Sc2Ge2Se2S3 (P3m1) / hybrid DFT (HSE06) (remark: doubtful: it includes the strain energy of another functional's geometry) / energy of mixing from Sc2Ge2Se5 and Sc2Ge2S5 in the P-3m1 structure 15.15 meV/atom